{"formula": "MnNiIr₂", "sg": "I4/mmm", "case": "Mössbauer signal from 193Ir nuclei", "xc": "r²SCAN", "electric quadrupole splitting at the iridium nucleus [mm/s]": 1.25, "zz component of the Ir electric-field-gradient tensor in its principal axis system [×10²¹ V/m²]": 8.13, "EFG asymmetry (Ir)": 0.00}
{"formula": "CsAuPSe₂S", "sg": "C2/m", "case": "Mössbauer signal from 197Au nuclei", "xc": "r2SCAN+rVV10", "electric quadrupole splitting at the gold nucleus [mm/s]": -5.21, "zz component of the Au electric-field-gradient tensor in its principal axis system [×10²¹ V/m²]": -49.1, "EFG asymmetry (Au)": 0.06}
{"formula": "PtAuZn₆", "sg": "C2/m", "case": "Mössbauer signal from 197Au nuclei", "xc": "r²SCAN", "electric quadrupole splitting at the gold nucleus [mm/s]": -1.15, "zz component of the Au electric-field-gradient tensor in its principal axis system [×10²¹ V/m²]": -10.4, "EFG asymmetry (Au)": 0.52}
{"formula": "La₂AuInTe₅", "sg": "Cmc2₁", "case": "Mössbauer signal from 197Au nuclei", "xc": "r2SCAN+rVV10", "electric quadrupole splitting at the gold nucleus [mm/s]": 2.88, "zz component of the Au electric-field-gradient tensor in its principal axis system [×10²¹ V/m²]": 27.0, "EFG asymmetry (Au)": 0.19}
{"formula": "Hf4Rh5Ir", "sg": "C2/m", "case": "193Ir Mössbauer spectrum", "xc": "r²SCAN", "electric quadrupole splitting at the iridium nucleus [mm/s]": 3.88, "zz component of the Ir electric-field-gradient tensor in its principal axis system [×10²¹ V/m²]": 21.9, "EFG asymmetry (Ir)": 0.97}
{"formula": "Cu6AuZn5", "sg": "Immm", "case": "197Au Mössbauer spectrum", "xc": "r²SCAN", "electric quadrupole splitting at the gold nucleus [mm/s]": 0.44, "zz component of the Au electric-field-gradient tensor in its principal axis system [×10²¹ V/m²]": 3.95, "EFG asymmetry (Au)": 0.51}
{"formula": "Sr₂AuGa₃Al₄", "sg": "P-4m2", "case": "Mössbauer signal from 197Au nuclei", "xc": "r²SCAN", "electric quadrupole splitting at the gold nucleus [mm/s]": -2.03, "zz component of the Au electric-field-gradient tensor in its principal axis system [×10²¹ V/m²]": -19.1, "EFG asymmetry (Au)": 0.00}
{"formula": "AuZnAl₄", "sg": "P4/mmm", "case": "Mössbauer signal from 197Au nuclei", "xc": "r²SCAN", "electric quadrupole splitting at the gold nucleus [mm/s]": 0.22}
{"formula": "Ba₈IrAu₂Zn", "sg": "P2/m", "case": "Mössbauer signal from 193Ir nuclei", "xc": "r²SCAN", "electric quadrupole splitting at the iridium nucleus [mm/s]": -0.45, "zz component of the Ir electric-field-gradient tensor in its principal axis system [×10²¹ V/m²]": -2.67, "EFG asymmetry (Ir)": 0.78}
{"formula": "Zr₂AuGa", "sg": "P4/mmm", "case": "Mössbauer signal from 197Au nuclei", "xc": "r²SCAN", "electric quadrupole splitting at the gold nucleus [mm/s]": -1.45, "zz component of the Au electric-field-gradient tensor in its principal axis system [×10²¹ V/m²]": -13.7, "EFG asymmetry (Au)": 0.00}
{"formula": "K₃AuS₂", "sg": "R-3c", "case": "Mössbauer signal from 197Au nuclei", "xc": "r2SCAN+rVV10", "electric quadrupole splitting at the gold nucleus [mm/s]": -6.50, "zz component of the Au electric-field-gradient tensor in its principal axis system [×10²¹ V/m²]": -61.3, "EFG asymmetry (Au)": 0.00}
{"formula": "KCoAu₃(CN)₆", "sg": "P312", "case": "Mössbauer signal from 197Au nuclei", "xc": "r²SCAN", "electric quadrupole splitting at the gold nucleus [mm/s]": -9.09, "zz component of the Au electric-field-gradient tensor in its principal axis system [×10²¹ V/m²]": -85.6, "EFG asymmetry (Au)": 0.07}
{"formula": "SrIr₂Ga₅", "sg": "Immm", "case": "Mössbauer signal from 193Ir nuclei", "xc": "r²SCAN", "electric quadrupole splitting at the iridium nucleus [mm/s]": -1.73, "zz component of the Ir electric-field-gradient tensor in its principal axis system [×10²¹ V/m²]": -10.4, "EFG asymmetry (Ir)": 0.69}
{"formula": "BaIrCuGa2", "sg": "P4/mmm", "case": "193Ir Mössbauer spectrum", "xc": "r²SCAN", "electric quadrupole splitting at the iridium nucleus [mm/s]": -0.84, "zz component of the Ir electric-field-gradient tensor in its principal axis system [×10²¹ V/m²]": -5.42, "EFG asymmetry (Ir)": 0.00}
{"formula": "RbCoIrCl₆", "sg": "C2", "case": "Mössbauer signal from 193Ir nuclei", "xc": "r2SCAN+rVV10", "electric quadrupole splitting at the iridium nucleus [mm/s]": 0.32, "zz component of the Ir electric-field-gradient tensor in its principal axis system [×10²¹ V/m²]": 2.09, "EFG asymmetry (Ir)": 0.14}
{"formula": "Ti₃NiIr₂Zn₂Al", "sg": "Amm2", "case": "Mössbauer signal from 193Ir nuclei", "xc": "r²SCAN", "electric quadrupole splitting at the iridium nucleus [mm/s]": 1.42, "zz component of the Ir electric-field-gradient tensor in its principal axis system [×10²¹ V/m²]": 9.12, "EFG asymmetry (Ir)": 0.22}
{"formula": "NaAuBr₄", "sg": "P2₁/c", "case": "Mössbauer signal from 197Au nuclei", "xc": "r2SCAN+rVV10", "electric quadrupole splitting at the gold nucleus [mm/s]": -0.09, "zz component of the Au electric-field-gradient tensor in its principal axis system [×10²¹ V/m²]": -0.75, "EFG asymmetry (Au)": 0.85}
{"formula": "PdAg4Au4", "sg": "I4/mmm", "case": "197Au Mössbauer spectrum", "xc": "r²SCAN", "electric quadrupole splitting at the gold nucleus [mm/s]": 0.59, "zz component of the Au electric-field-gradient tensor in its principal axis system [×10²¹ V/m²]": 5.05, "EFG asymmetry (Au)": 0.79}
{"formula": "La₃Mg₂Au₂Si₄", "sg": "Immm", "case": "Mössbauer signal from 197Au nuclei", "xc": "r²SCAN", "electric quadrupole splitting at the gold nucleus [mm/s]": 3.17, "zz component of the Au electric-field-gradient tensor in its principal axis system [×10²¹ V/m²]": 29.4, "EFG asymmetry (Au)": 0.31}
{"formula": "Sr₂IrSi", "sg": "R3m", "case": "Mössbauer signal from 193Ir nuclei", "xc": "r2SCAN+rVV10", "electric quadrupole splitting at the iridium nucleus [mm/s]": 3.16, "zz component of the Ir electric-field-gradient tensor in its principal axis system [×10²¹ V/m²]": 20.5, "EFG asymmetry (Ir)": 0.00}
{"formula": "La₂Rh₃IrSi₄", "sg": "P-4m2", "case": "Mössbauer signal from 193Ir nuclei", "xc": "r²SCAN", "electric quadrupole splitting at the iridium nucleus [mm/s]": -1.14, "zz component of the Ir electric-field-gradient tensor in its principal axis system [×10²¹ V/m²]": -7.36, "EFG asymmetry (Ir)": 0.00}
{"formula": "V2IrPt8", "sg": "C2/m", "case": "193Ir Mössbauer spectrum", "xc": "r²SCAN", "electric quadrupole splitting at the iridium nucleus [mm/s]": 0.53, "zz component of the Ir electric-field-gradient tensor in its principal axis system [×10²¹ V/m²]": 3.44, "EFG asymmetry (Ir)": 0.14}
{"formula": "Pt₈Au", "sg": "Immm", "case": "Mössbauer signal from 197Au nuclei", "xc": "r²SCAN", "electric quadrupole splitting at the gold nucleus [mm/s]": 0.17, "zz component of the Au electric-field-gradient tensor in its principal axis system [×10²¹ V/m²]": 1.55, "EFG asymmetry (Au)": 0.39}
{"formula": "CrFeIr₂", "sg": "Pmmm", "case": "Mössbauer signal from 193Ir nuclei", "xc": "r²SCAN", "electric quadrupole splitting at the iridium nucleus [mm/s]": 1.98, "zz component of the Ir electric-field-gradient tensor in its principal axis system [×10²¹ V/m²]": 12.8, "EFG asymmetry (Ir)": 0.06}